formula  space group  case  theory  remark  result
monoclinic WTaS3Se  Pm, no. 6  neutral V_S (site 2 of 6), supercell of 24 atoms  rVV10  -  electronic DOS in a window of about ±0.4 eV centered on the Fermi energy 0.399 states/eV per atom
cubic Al12Mo  Im-3, no. 204  W_Mo, substitution level 1/4  vdW-DF2  doubtful  electronic DOS in a window of about ±0.4 eV centered on the Fermi energy 0.325 states/eV per atom
tetragonal AuSr2  I4/mcm, no. 140  neutral V_Au, supercell of 24 atoms  HSE12s  -  electronic DOS in a window of about ±0.4 eV centered on the Fermi energy 0.695 states/eV per atom
mitrofanovite Pt3Te4  R-3m  Ir substituting for Pt (next to 3 Pt and 3 Te), 1 in 12  HSE12s  -  electronic DOS in a window of about ±0.4 eV centered on the Fermi energy 0.291 states/eV per atom
cubic Al12W  Im-3, no. 204  Ti_Al, dopant: Ti, 4.17%  r2SCAN+SOC  -  electronic DOS in a window of about ±0.4 eV centered on the Fermi energy 0.369 states/eV per atom
triclinic Cu4Ag3  P1, no. 1  neutral V_Ag (next to 5 Ag and 7 Cu), supercell of 35 atoms  r2SCAN+rVV10+SOC  -  electronic DOS in a window of about ±0.4 eV centered on the Fermi energy 0.287 states/eV per atom
Mn2Fe2Co3Ni9  Pmm2  -  HSE  -  electronic DOS in a window of about ±0.4 eV centered on the Fermi energy 0.320 states/eV per atom; spin polarization near the Fermi level -26.95 %; maximum local spin moment 3.741 μB
tetragonal InTiZr2  P4/mmm, no. 123  neutral V_Zr, supercell of 32 atoms  GGA-PBEsol  -  electronic DOS in a window of about ±0.4 eV centered on the Fermi energy 1.125 states/eV per atom